{"formula": "hydroxylated monoclinic HfO2 (-111) facet with 2.3 terminal OH and 2.3 μ-OH groups per nm²", "case": "Hf atom (in Cl3Hf; bonded to 3 Cl, and to 3 O of the surface) of reacted HfCl4 (split into Cl3Hf (on Hf and O) and Cl (on Hf)), surface coverage 0.76 nm⁻²", "xc": "r²SCAN ΔSCF on r²SCAN+rVV10 geometries", "remark": "its lab check passed, but had no case like this; its calibration, in a metal, may not carry over; other products may be lower; less sure for a transition metal in a compound", "EB(Hf 4f7/2) (adsorbate-free surface E_vac = 0, calibrated to one experimental line) [eV]": 21.92}